First-principles data

| compound | case | theory | remark | result |
|---|---|---|---|---|
| sinoite (N2OSi2) | migration of the zinc interstitial, path: the lowest for long-range travel along one line, charge +2 | r²SCAN | not checked against measurements | migration energy barrier 0.65 eV; volume of migration, defined as +∂Em/∂p 12.6 Å3; slope of migration energy vs. tensile biaxial strain in the (001) plane -176 meV/%; slope of the hopping barrier versus tensile strain for uniaxial loading along [100] 14 meV/% |
| Hf(CpH)(NH2)Cp adsorbed on Hf/N-terminated HfN(100) | - | r2SCAN+rVV10//rev-vdW-DF2 | the same calculation in rev-vdW-DF2 missed its lab check | formation energy w.r.t. Hf(s) + CH4(g) + NH3(g) + H2(g) 8.09 eV |
| rs-ZnO (16-f.u. supercell, 4 Zn replaced with Be) | single SQS cell clamped at its stress-free shape and volume, P1 space group, pseudocubic setting with a ≤ b ≤ c, one domain, T = 0 K | DFT-LDA | not checked against measurements; the rock-salt cell is probably only metastable; the rock-salt cell is far from its ideal form; functionals give different forms of the rock-salt cell | secant permittivity along c between ±1 MV/cm 19.4; P_ind (1 MV/cm, c axis, stiffer polarity) 1.61 μC/cm2; charged energy density at 1 MV/cm along c, in the less polarisable sense 0.80 J/cm³; dielectric polarization induced by a c-axis bias of 1 MV/cm of the softer polarity 1.65 μC/cm2; electrostatic energy density stored under a field of 1 MV/cm applied in the softer sense of the c axis 0.83 J/cm³ |
| a-In-Zn-O (cation ratio In:Zn = 1:2) | In atom (bonded to 6 O at 2.00 to 2.48 Å), melt-quench model no. 6, without defects | r²SCAN | such values missed their lab check, which had only other elements; a learned potential made the glass | ¹¹⁵In NQCC (C_Q) -340 MHz; EFG asymmetry parameter η 0.64 |